Calculations on the 151Eu Mössbauer resonance in EuBaI2Br2 (space group P2/c) with r²SCAN+rVV10 yield an isomer shift against EuF3 (Eu) of -13.8 mm/s, a quadrupole coupling (Eu) of -7.12 mm/s, a field gradient Vzz (Eu) of -5.67 ×10²¹ V/m² and a field gradient's asymmetry (Eu) of 0.22.